Calculated properties

At the DFT (r2SCAN) level, monoclinic Ga4Cu2Mg3 (C2/m) shows a shear modulus G of 29.3 GPa, an elastic modulus (E) of 77.2 GPa, a Poisson's ratio (μ) of 0.32, a density of 5.26 g/cm3, a B of 66.3 GPa and a universal elastic anisotropy index of 1.8.
According to DFT (r2SCAN), tetragonal Co3Ti2Y (P4/mmm) has a shear modulus G of 75.1 GPa, an elastic modulus (E) of 188 GPa, a Poisson's ratio (μ) of 0.25, a density of 6.63 g/cm3, a B of 125 GPa and a universal elastic anisotropy index of 0.13.